W2BC2 in Imm2 by vdW-DF2 (remark: doubtful: it includes the strain energy of another functional's geometry) → energy of mixing from W2B3 and W2C3 in the Imm2 structure 165.2 meV/atom